Simulation summary

Q: What does DFT-r2SCAN give for orthorhombic PdRuGe₂(010) surface in Pmn2₁ (5.8 Å thick layer)?
A: The work function is 4.86 eV.